Calculated properties

## Mo (molybdenum) [Im-3m], Ni(Mo)
RPBE + defect scattering theory results
dρ_0/dc (c → 0): 6.24 μΩ cm per at.%

## otherwise H-covered Si(001)-2×1, reaction SiHCl(g) → SiHCl* (addition to dangling bonds; the Si atom bridges the two sites) at the two atoms of one dimer (bare Ge and bare Ge), 2.36 nm² cell
HSE06-D3(BJ)//r2SCAN+rVV10 results
remark: r2SCAN+rVV10 missed its lab check on barriers; a barrierless path may exist
Ea from the adsorbed state: 0.17 eV
transition-state energy relative to the separated reactants: -1.91 eV

## HF adsorbed on silicon (100)-(2×1) with one OH and one H on every dimer, the OH groups lined up on the same side of the row, non-dissociative adsorption, θ = 0.85 nm⁻²
rev-vdW-DF2//r2SCAN+rVV10 results
remark: not checked against measurements
adsorbate binding energy Eb (more negative = stronger binding): -0.70 eV

## LiTaO3 (lithium tantalate) [R3c], LiNbO3-type, uniaxial compression along [10-10], other stress components relaxed
r²SCAN results
transverse strain along [-12-10] at 0.8% compressive strain: 0.1 %
transverse strain along [-12-10] at 2% compressive strain: 0.3 %
transverse strain along [-12-10] at 4% compressive strain: 0.6 %
transverse strain along [-12-10] at 6% compressive strain: 0.8 %
transverse strain along [-12-10] at 8% compressive strain: 1.1 %
transverse strain along [-12-10] at 10% compressive strain: 1.4 %

## beta-MoSi2 [P6222], interstitial W
r2SCAN with HSE06 band edges results
remark: an unsure finite-size correction; a lower state may be missing; spin-orbit coupling matters here, and is left out; less sure for a partly filled d or f shell; a charge may not be stable; this method missed its lab check
ε(+2/0) − Ev: 0.25 eV
Ec − ε(+2/0): 0.29 eV

## HfAl2O5 in the amorphous state, reaction Hf-O + H2O → Hf-OH + H-O of one molecule with one Hf-O bond, search over bonds of this kind, lowest result
PBE0-D3(BJ) on r2SCAN+rVV10 geometries results
remark: the same calculation in r2SCAN+rVV10 missed its lab check on reaction energies; a learned potential made the glass; the search is unsure in glasses with a metal; the attacked bond doesn't fully break
E(product) − E(empty glass) − E(free molecule): -1.35 eV

## bare tungsten(110), full inhibitor layer of methanethiol (bound by MeSH → CH3S* + ½ H2), 1.48 nm² supercell, coverage of 8.1 molecules/nm²
r2SCAN+rVV10 results
remark: its electronic state is in doubt
work function (WF): 2.68 eV

## gas-phase dissociative ionization e⁻ + AlCl2(OPh) → AlCl(OPh)⁺ + Cl + 2 e⁻
PBE0-D3(BJ)//ωB97X-D3(BJ) results
remark: not checked against measurements
thermochemical threshold at 0 K: 12.42 eV

## chlorine-terminated Si(001)-2×1 surface, neutral C atom on Si's site, 2.36 nm² simulation cell
RPBE//r2SCAN+rVV10 results
remark: r2SCAN+rVV10 missed its lab check
E(layer 6) − E(layer 9): -0.03 eV

## Cu solute at the fcc Rh Σ3 (111)[1-10] STGB (coherent twin), dopant on Rh site, 5.33 dopant atoms/nm²
LAK + Landauer transport results
remark: the same calculation in r2SCAN missed its lab check on pure metals' clean boundaries; may not be converged
excess specific resistance relative to the clean boundary: 0.247 fΩ m²
resistance-area product: 0.314 fΩ m²
mean probability of electron backscattering at the interface: 41.2 %
Landauer conductance per unit cross-sectional area: 1.312 ×10¹⁵ S/m²

## CH3CHC(O)CHC* + O* -> CH3CC(O)CHC* + OH* on Ru (0001)
rev-vdW-DF2 results
remark: this method missed its lab check
activation barrier from reactants adsorbed at infinite separation: 1.80 eV

## low-density a-InGaZnO4 model with ρ = 5.53 g·cm⁻³, In atom (bonded to 6 O; 2.90 Å from the defect) at an O vacancy holding two H (charge +2; as one H on metal and a hydroxyl; the missing O was bonded to 2 In, 1 Ga and 1 Zn; nearest metals Ga at 1.7 Å, Zn at 2.0 Å, In at 2.6 Å, In at 2.9 Å and Ga at 3.1 Å)
r²SCAN results
remark: not checked against measurements; a learned potential made the glass; without the cell's charged background, about 0.2 eV higher per unit of positive charge; with the core hole its sign may differ
initial-state chemical shift of the In 1s binding energy from its mean in the defect-free film: 0.04 eV
change in the atom's initial-state In 1s binding energy on introducing the defect: -0.14 eV

## OH-terminated amorphous SiO2 (4.1 OH nm⁻²), Mo(C6H6)2 adsorbed on a full inhibitor layer of (dimethylamino)trimethylsilane (bound by SiMe3(NMe2) + H* → SiC3H9* + C2H7N; 2.8 per nm²), less one molecule per cell,, 1.45 nm² periodic slab, gas held at 10 Pa
transition-state theory on optB88-vdW//r2SCAN+rVV10 results
remark: not checked against measurements; a structure isn't fully relaxed; one patch of a glass that a learned potential made; the slab has a lower form; with estimated vibrations
log10 θeq of the intact molecule at 250 °C, neglecting reactions: -4.4

## gas-phase dissociative electron attachment e⁻ + TaMeCl3 → TaMeCl2⁻ + Cl
PBE0-D3(BJ)//ωB97X-D3(BJ) results
remark: not checked against measurements; a ground state's spin is unsure
thermochemical threshold at 0 K: 3.65 eV

## amorphous indium gallium zinc oxide with an atomic ratio of In:Ga:Zn = 10:1:1, O atom (bonded to 3 In and 1 Zn at 2.01 to 2.43 Å), pristine structure from quench run 4
r²SCAN results
remark: such values missed their lab check; a learned potential made the glass
¹⁷O NMR quadrupolar coupling parameter C_Q: 1.97 MHz
EFG asymmetry parameter η: 0.68

## alpha-Al2O3 [R-3c], Si on Al's site next to interstitial H, charge -1, spin 1/2, about C3 symmetry, nucleus: Al with 6 O at 1.88 to 1.96 Å, 3.1 Å from the atom with the most spin
r2SCAN on HSE06 geometries results
²⁷Al quadrupolar coupling constant: 1.98 MHz
Voronoi spin population of the atom: -0.001 electrons